Simulation summary

HSE06 on r²SCAN geometries gives Si2N2O [Cmc21] (sinoite structure, axes c < b < a, in shear on (001) along [110], other stresses relaxed) (remark: the same calculation in r2SCAN missed its lab check) a theoretical shear strength estimated at the r2SCAN peak-stress strain of 18.8 GPa.
r²SCAN predicts that Ge3N4 [P6_3/m] (β-Si3N4 structure, (0001)[-12-10] shear, other stress components relaxed) (remark: this method missed its lab check; the crystal gives way abruptly) has an ideal shear strength τ_max (first peak of true stress vs. strain) of 15.8 GPa.
GGA-PBEsol gives CoAl [Pm-3m] (fully relaxed (123)[11-1] shear deformation) (remark: the same calculation in r2SCAN missed its lab check) an ideal shear strength τ_max (first peak of true stress vs. strain) of 17.2 GPa.
r²SCAN predicts that BAs [F-43m] (under a constant hydrostatic pressure of 4 GPa, in shear on (111) along [11-2], other stresses relaxed, stress and strain counted from the hydrostatic state) (remark: not checked against measurements; another distortion may set in much earlier) has an ideal shear strength τ_max (first peak of true stress vs. strain) of 21.6 GPa and a critical engineering shear strain at the stress peak of 49 %.
RPBE gives TaAl3 [I4/mmm] (D0₂₂ structure, (001)[010] shear at a constant hydrostatic pressure of 8 GPa, other stresses relaxed, stress and strain measured from the pressurized state) (remark: not checked against measurements; in r2SCAN an instability sets in before the peak) an ideal shear strength τ_max (first peak of true stress vs. strain) of 20.0 GPa and a critical engineering shear strain at the stress peak of 28 %.
r²SCAN gives FeAl [Pm-3m] (fully relaxed (110)[001] shear deformation) (remark: this method missed its lab check; a lower, probably false magnetic state was set aside; run without spin, though a magnetic state lies lower at the highest stress; in r2SCAN an instability sets in before the peak) an ideal shear strength τ_max (first peak of true stress vs. strain) of 24.1 GPa and a theoretical shear strength normalised by the shear modulus of 0.148.
r²SCAN gives TiSi2 [P6_222] (C40-type structure, fully relaxed shear deformation in the (0001)[01-10] system) (remark: this method missed its lab check) an ideal shear strength τ_max (first peak of true stress vs. strain) of 15.0 GPa and a theoretical shear strength normalised by the shear modulus of 0.148.
RPBE predicts that Ag3Sn [Pmmn] (D0a with b < c < a, relaxed shear, slip plane (010), shear direction [001]) (remark: the same calculation in r2SCAN missed its lab check) has an ideal shear strength τ_max (first peak of true stress vs. strain) of 1.68 GPa.